DFT results

compound & case & method & remark & result \\
\hline
fluorinated monoclinic HfO₂(1̄11) surface at a F coverage of 18.3 nm⁻² & reaction Hf* + 4 F* + H2(g) → Hf vacancy + HfHF3(g) + HF(g) at a top Hf atom (originally bonded to already come out onto the surface, 6.3 Å from its site, and has 6 F), 1.31 nm² supercell with the surface rebuilt & rev-vdW-DF2//r2SCAN+rVV10 & r2SCAN+rVV10 missed its lab check on which materials etch; the surface has many rebuilt forms, and lower ones may exist; the surface is metastable, as it has a lower form & overall reaction energy per removed atom 4.33 eV \\
Cl-covered Ge(001)-2×1 & reaction SiH4(g) + Cl* → H* + SiH3Cl(g) (exchange with a surface group; the two bonds swap partners) at a surface Ge atom, 2.56 nm² cell & transition-state theory on RPBE//r2SCAN+rVV10 & not checked against measurements & common logarithm of the barrier-crossing frequency per free site, in s⁻¹, from the gas at 1 Torr and 300 °C -13.9; common logarithm of the barrier-crossing frequency per free site, in s⁻¹, from the gas at 1 Torr and 400 °C -11.4; common logarithm of the barrier-crossing frequency per free site, in s⁻¹, from the gas at 1 Torr and 500 °C -9.5 \\
N_S in free-standing monolayer 2H-MoS₂ under 2% biaxial tensile strain & - & dielectric-dependent range-separated hybrid r2SCAN & - & favoured charge state q for E_F in the middle of the gap 0.00 e; highest thermodynamically stable charge state 1 e; lower limit of the stable charge-state range -1 e \\
the gas-phase dissociative ionization e⁻ + TiF2Cl2 → TiF2Cl⁺ + Cl + 2 e⁻ & - & PBE0-D3(BJ)//ωB97X-D3(BJ) & not checked against measurements & 0 K thermochemical threshold energy 13.16 eV \\